* La₂B₄O₉ in P-1: HSE06 calculated bandgap energy 6.89 eV